Computed values

zinc-blende tin carbide (F$\bar{4}$3m), neutral tin vacancy, supercell size: 32 atoms
functional: r2SCAN+D3(BJ)
net spin moment of the cell: 4 μB
largest spin moment on one atom: 0.427 μB

WZ gallium(III) arsenide, iron-for-gallium substitution, with 25% iron
functional: WC
net spin moment of the cell: 3.026 μB
largest spin moment on one atom: 2.579 μB

In$_{2}$SeS (P$\bar{6}$m2), silicon-for-indium substitution (next to 1 In and 3 Se), +0.8% equibiaxial strain parallel to (0001), Si doping level 25%
functional: HSE06
remark: doubtful
net spin moment of the cell: 0.040 μB
largest spin moment on one atom: 0.012 μB

Ga$_{3}$Te$_{2}$Se (C2/m), iron-for-gallium substitution (next to 1 Ga, 2 Se and 1 Te), 1 of 18 replaced
functional: PBE+D3(BJ)
remark: doubtful: the moment doesn't fit the electron count, so bands are partly filled on this k-mesh
net spin moment of the cell: 3.25 μB
largest spin moment on one atom: 2.797 μB

BaSr2P2O8 (R-3m), neutral P vacancy, 26-atom cell
functional: PBE
net spin moment of the cell: 1 μB
largest spin moment on one atom: 0.204 μB

Ge$_{3}$Si$_{3}$N$_{8}$ (P$\bar{6}$), neutral germanium vacancy, supercell size: 42 atoms
functional: PBEsol
net spin moment of the cell: 4 μB
largest spin moment on one atom: 0.668 μB

YLuTa2O8 (P2), Ti substituting for Ta (site 2 of 2), 1 in 4
functional: PBEsol
net spin moment of the cell: 0.970 μB
largest spin moment on one atom: 0.109 μB

SnGeSe4, In substituting for Ge in a sheet, 25% In
functional: LDA
remark: doubtful
net spin moment of the cell: 0.243 μB
largest spin moment on one atom: 0.020 μB